trigonal tin germanide SnGe2 (P-3m1), neutral tin vacancy (V_Sn), in the germanium-rich limit, using a cell of 24 atoms by PET-OMat-S (machine-learned potential) => ΔE_f 2.28 eV